| crystal | space group | system | method | remark | surface formation energy [J/m^2] |
|---|---|---|---|---|---|
| Lu<sub>8</sub>O<sub>24</sub>VY<sub>7</sub>(1 0 0) | P-3m1, trigonal | - | r2SCAN meta-GGA | may be polar | 1.14 |
| Nd5Si3C | P63/mcm | (10-12) surface | r2SCAN meta-GGA | - | 0.78 |
| Bi<sub>2</sub>InSr(1 1 1) | P4/mmm, tetragonal | - | r2SCAN+rVV10 | - | 0.52 |
| Al<sub>8</sub>Mn<sub>4</sub>Zr(1 0 0) | I4/mmm, tetragonal | - | r2SCAN meta-GGA | - | 1.55 |
| D022 Ni<sub>3</sub>Ta(1 1 2) | I4/mmm, tetragonal | NSP calculation | r2SCAN meta-GGA | - | 2.57 |
| As<sub>4</sub>GeS<sub>8</sub>(3 2 0) | F-43m, cubic | - | r2SCAN+rVV10 | perhaps lowered by a distortion | 0.26 |
| Hf6C5N | C2/m | (131) surface | DFT (PBEsol) | - | 1.86 |
| NiPb<sub>3</sub>Tb<sub>5</sub>(21-30) | P6<sub>3</sub>/mcm, hexagonal | NSP calculation | r2SCAN meta-GGA | - | 1.10 |
| Ag16Sn7ReTe8S16 | No. 42 | (0 1 1) facet | r2SCAN+rVV10 | - | 0.45 |
| BiSnSe2Br | C2/m | (001) surface | r2SCAN+rVV10 | - | 0.22 |
| calcium diselenite(0 1 1) | Pbca, orthorhombic | - | r2SCAN meta-GGA | - | 0.48 |
| cubic perovskite BRh<sub>3</sub>Sc(1 0 0) | - | - | r2SCAN+rVV10 | - | 2.53 |
| Ag<sub>2</sub>KTe<sub>2</sub>(1 0 -2) | P2<sub>1</sub>/m, monoclinic | - | r2SCAN+rVV10 | - | 0.44 |
| RhRu<sub>3</sub>(0001) | P6<sub>3</sub>/mmc, hexagonal | - | r2SCAN meta-GGA | - | 2.68 |
| ScGe | Cmcm | (101) surface | r2SCAN meta-GGA | - | 1.09 |
| Ag24OS7F8 | R3 | (02-21) surface | r2SCAN meta-GGA | perhaps lowered by a distortion | 0.40 |